DFT results

gaseous MoOS, name: oxosulfidomolybdenum
functional: ωB97X-D3(BJ)
d(Mo–O): 1.665 Å
d(Mo–S): 2.109 Å
O–Mo–S valence angle: 116 deg

reaction (Cp)* → cyclo[CCHCHCHCH]* + H* on N-terminated ε-TaN(10-11)
functional: r2SCAN+rVV10//rev-vdW-DF2
remark: not checked against measurements
reaction energy with each species adsorbed separately: -0.80 eV

substitutional hydrogen on an oxygen site, H_O, in amorphous indium gallium zinc oxide (In:Ga:Zn = 4:2:3), mean over 3 sites with 1 In + 1 Ga + 1 Zn around the site
functional: HSE06
remark: a learned potential made the glass; not checked against measurements; in r2SCAN it would probably ionise first at some sites
minimum barrier for a single hop converting M–H to hydroxyl, q = +1: 1.08 eV

the product complex of the gas-phase ligand exchange WOCl4 + Zn(C2H5)2 → WO(C2H5)Cl3 + Zn(C2H5)Cl, singlet
functional: ωB97M-V//ωB97X-D3(BJ)
remark: not checked against measurements
ΔH(298 K) relative to separated reactants: -136.9 kJ/mol

a-InGaZnO (In:Ga:Zn = 3:1:2), Zn atom (bonded to 4 O; 2.98 Å from the defect) at an O vacancy holding one H (charge +1; as H on metal; the missing O was bonded to 1 In, 1 Ga and 2 Zn; nearest metals Ga at 1.7 Å, In at 2.2 Å, Zn at 2.9 Å, Zn at 3.0 Å and Zn at 3.0 Å)
functional: HSE06 on r2SCAN geometries
remark: such values missed their lab check; a learned potential made the glass; includes a lasting rearrangement of the glass
⁶⁷Zn quadrupole coupling constant (C_Q): -19.6 MHz

hydroxylated α-Al₂O₃(0001) with a bridging OH density of 15.3 nm⁻², band of the Al-O stretch of OH bonded to two Al and Hf (mixed with the skeletal bend at Al bonded to six O; motion of the slab's own bonds; one mode per cell) at the reacting site after the step O-H* + HfI4 → O-HfI3* + HI, 1.4 nm² cell
functional: rev-vdW-DF2
remark: not checked against measurements; the product may have lower forms; less sure, as it couples to atoms that were held
infrared band strength per cell for out-of-plane polarisation: 35 km/mol

oxygen vacancy near the a-HfO₂/a-In₃GaZn₂O₈ interface, 1.4 Å into the amorphous HfO2 from interface 2, total charge 0, reaction: the O vacancy + H2 → 2 H on its cations
functional: RPBE + transition-state theory with a kT/h prefactor
remark: one path at one site in one model; the H2 is bound to the site; not checked against measurements
log10 of the ZPE-corrected reverse rate constant in s⁻¹ at 125 °C: -1.1
log10 of the ZPE-corrected reverse rate constant in s⁻¹ at 400 °C: 4.8

gaseous OsOCl2⁻, doublet, anion of: dichlorooxoosmium
functional: ωB97X-D3(BJ)
harmonic normal-mode frequency no. 1 of 6 counted from the lowest: 96 1/cm
harmonic normal-mode frequency no. 2 of 6 counted from the lowest: 118 1/cm
harmonic normal-mode frequency no. 3 of 6 counted from the lowest: 191 1/cm
harmonic normal-mode frequency no. 4 of 6 counted from the lowest: 353 1/cm
harmonic normal-mode frequency no. 5 of 6 counted from the lowest: 374 1/cm
harmonic normal-mode frequency no. 6 of 6 counted from the lowest: 1038 1/cm

Si(111), with one H on each top Si atom, after adsorbing 5.2 HCl per nm², reaction HCl(g) → HCl(surface, split or whole), 1.15 nm² cell
functional: RPBE//r2SCAN+rVV10
remark: r2SCAN+rVV10 missed its lab check on metals; a rebuilt layer, which a real surface needn't reach
mean ΔE_rxn from zero up to this coverage: -0.38 eV
mean energy of reaction for raising the coverage from 3.5 per nm² to this value: -0.52 eV

initially bare Mo(110), after adsorbing 10.7 F per nm², reaction HF(g) → F(surface) + 1/2 H2(g), 0.84 nm² cell
functional: RPBE//r2SCAN+rVV10
remark: r2SCAN+rVV10 missed its lab check
mean ΔE_rxn from zero up to this coverage: -0.94 eV

CuAu-I ordered InGaAs2 [P-4m2], vacancy of As next to a vacancy of In, In and Ga in alternate (001) planes (the real alloy is mostly random), charge 0, atom: In with 3 As at 2.57 to 2.60 Å, 3.1 Å from the defect
functional: r2SCAN
ground-state q_Bader(In): 0.67 e
shift in the QTAIM atomic charge of In from its value in the defect-free crystal: -0.04 e

OH-covered Cu₂O(100) (5.6 bridging OH per nm²), a model for native Cu oxide, reaction O-H* + Ru(acac)2(CO)2 → O-Ru(acac)(CO)2* + Hacac (Ru(acac)2(CO)2 = bis(acetylacetonato)dicarbonylruthenium), 1.43 nm² cell
functional: r2SCAN+rVV10
remark: not checked against measurements
reaction energy with the products still adsorbed, referenced to the separated reactants: -0.91 eV
reaction energy from the separated reactants to the separated products: 0.50 eV
gaseous product desorption energy: 1.41 eV